Simulation summary

PBEsol with a finer k-mesh on r²SCAN+rVV10 geometries run on a shorted capacitor of polar (Pca21) ZrO2 (001) between N-ended HfN(111) electrodes, 8 cation planes thick, rock-salt HfN strained to fit the film, abrupt single-domain model, polarization counted from cubic fluorite (remark: the same calculation in r2SCAN+rVV10 missed its lab check; an electrode reconstructed; includes any change in the interface's bonding) finished: change in electron barrier height on polarisation reversal (pointing away from the electrode minus towards it) = -0.18 eV
TASK on r²SCAN+rVV10 geometries run on a shorted capacitor of polar (Pca21) HfO2 (001) between RhAl(110) electrodes, 8 cation planes thick, CsCl-type RhAl strained to fit the film, abrupt single-domain model, polarization counted from cubic fluorite (remark: the same calculation in r2SCAN+rVV10 missed its lab check; includes any change in the interface's bonding) finished: change in electron barrier height on polarisation reversal (pointing away from the electrode minus towards it) = -0.70 eV
TASK on r²SCAN+rVV10 geometries run on a shorted capacitor of polar (Pca21) HfO2 (001) between Ta(110) electrodes, 8 cation planes thick, bcc Ta strained to fit the film, abrupt single-domain model, polarization counted from cubic fluorite (remark: the same calculation in r2SCAN+rVV10 missed its lab check; includes any change in the interface's bonding) finished: change in electron barrier height on polarisation reversal (pointing away from the electrode minus towards it) = -0.72 eV
r²SCAN+rVV10 run on polar orthorhombic Hf₀.₅Zr₀.₅O₂(111) thin film (space group Pca2_1) with platinum (111) top and bottom electrodes shorted together, 6 cation planes thick, ordered alloy, fcc Pt strained to fit the film, abrupt single-domain model, polarization counted from cubic fluorite, with 1/2 O added and 1/2 H added for each outermost cation at its top interface, at the top electrode (remark: this method missed its lab check; an electrode reconstructed; includes any change in the interface's bonding) finished: change in electron barrier height on polarisation reversal (pointing away from the electrode minus towards it) = 0.16 eV, effective screening length = 0.024 Å